Calculated properties

Ba₄As₅P₇ (P1, triclinic) was studied in LDA (remark: doubtful: it includes the strain energy of another functional's geometry), where its BaP₃–BaAs₃ mixing energy (P21/c endmembers as reference) equals 19.58 meV per atom.
Within HSE06, Nb₂SiP (P4mm, tetragonal) is found to have a density of states N(E) averaged over approximately E_F ± 0.2 eV of 0.379 states/eV per atom and an average Fermi velocity of 5.294 10⁵ m/s.
Within PBEsol, CsMgSb (P4/nmm) is found to have a lowest zone-center optical phonon frequency (negative if imaginary) of 52.19 cm⁻¹.
Within evGW0@r²SCAN, Al₂TeSe₄ (I4/m, tetragonal) ([110] axis strained by -3%, remaining dimensions unchanged) is found to have a theoretical minimum direct band gap of 3.029 eV.
LaYO₃ (P6₃/mmc, hexagonal) was studied in HSE06+BSE, where its refractive index at 589 nm including excitonic effects equals 2.062.
NaAuBaSe₂ (P2/c, monoclinic) (in the unit cell of NaAuPbSe₂) was studied in PBEsol (remark: without LO-TO splitting), where its highest-frequency Γ mode without LO–TO splitting equals 247 cm⁻¹.
Within WC, TiFeNiAl (F-43m) (+4.5% biaxial strain in the (001) plane, other dimensions held) is found to have a magnetization M of 0.18 μB/atom.
Co₃InN (Pm3̄m, cubic) was studied in HSE06, where its magnetization M equals 0.64 μB/atom.